## Y2Mg3Ag9 (#21)
r2SCAN results
absorption cross section per unit volume of a small sphere in water from 400 to 700 nm: 27 μm²/μm³
absorption cross section per unit volume of a small sphere in water from 700 to 1350 nm: 3.1 μm²/μm³

## ScZrPtZn (Pmmm)
r2SCAN results
absorption cross section per unit volume of a small sphere in water from 400 to 700 nm: 20 μm²/μm³
absorption cross section per unit volume of a small sphere in water from 700 to 1350 nm: 5.8 μm²/μm³

## HfAuZn2 (#63)
r2SCAN results
absorption cross section per unit volume of a small sphere in water from 400 to 700 nm: 16 μm²/μm³
absorption cross section per unit volume of a small sphere in water from 700 to 1350 nm: 5.4 μm²/μm³

## LaMg5Sn2 (#71)
r2SCAN results
absorption cross section per unit volume of a small sphere in water from 400 to 700 nm: 14 μm²/μm³
absorption cross section per unit volume of a small sphere in water from 700 to 1350 nm: 4.4 μm²/μm³

## CaZrPd6 (#123)
r2SCAN results
absorption cross section per unit volume of a small sphere in water from 400 to 700 nm: 11 μm²/μm³
absorption cross section per unit volume of a small sphere in water from 700 to 1350 nm: 3.8 μm²/μm³

## CaIr4Si3 (#123)
r2SCAN results
absorption cross section per unit volume of a small sphere in water from 400 to 700 nm: 17 μm²/μm³
absorption cross section per unit volume of a small sphere in water from 700 to 1350 nm: 8.3 μm²/μm³

## Ca2Pt4Al3Ge (#115)
r2SCAN results
absorption cross section per unit volume of a small sphere in water from 400 to 700 nm: 25 μm²/μm³
absorption cross section per unit volume of a small sphere in water from 700 to 1350 nm: 4.6 μm²/μm³

## Pd2AlSn4 (#166)
r2SCAN results
absorption cross section per unit volume of a small sphere in water from 400 to 700 nm: 11 μm²/μm³
absorption cross section per unit volume of a small sphere in water from 700 to 1350 nm: 3.8 μm²/μm³

## TaW2Mo (#216)
r2SCAN results
absorption cross section per unit volume of a small sphere in water from 400 to 700 nm: 11 μm²/μm³
absorption cross section per unit volume of a small sphere in water from 700 to 1350 nm: 4.1 μm²/μm³

## Cu8Ga2Si (#12)
r2SCAN results
absorption cross section per unit volume of a small sphere in water from 400 to 700 nm: 21 μm²/μm³
absorption cross section per unit volume of a small sphere in water from 700 to 1350 nm: 2.7 μm²/μm³

## BaCu2Ga2Al (#63)
r2SCAN results
absorption cross section per unit volume of a small sphere in water from 400 to 700 nm: 13 μm²/μm³
absorption cross section per unit volume of a small sphere in water from 700 to 1350 nm: 3.5 μm²/μm³

## Ta4GeC2S (#187)
r2SCAN results
absorption cross section per unit volume of a small sphere in water from 400 to 700 nm: 17 μm²/μm³
absorption cross section per unit volume of a small sphere in water from 700 to 1350 nm: 3.7 μm²/μm³

## Ti8PdZn3 (P4/mmm)
r2SCAN results
absorption cross section per unit volume of a small sphere in water from 400 to 700 nm: 15 μm²/μm³
absorption cross section per unit volume of a small sphere in water from 700 to 1350 nm: 3.8 μm²/μm³

## YIrAl4 (#51)
r2SCAN results
absorption cross section per unit volume of a small sphere in water from 400 to 700 nm: 11 μm²/μm³
absorption cross section per unit volume of a small sphere in water from 700 to 1350 nm: 2.8 μm²/μm³

## ordered W0.75Mo0.25 (#10)
r2SCAN results
absorption cross section per unit volume of a small sphere in water from 400 to 700 nm: 10 μm²/μm³
absorption cross section per unit volume of a small sphere in water from 700 to 1350 nm: 5.3 μm²/μm³

## Sr3FeTiO7 (#107)
r2SCAN+U results
absorption cross section per unit volume of a small sphere in water from 400 to 700 nm: 6.4 μm²/μm³
absorption cross section per unit volume of a small sphere in water from 700 to 1350 nm: 5.0 μm²/μm³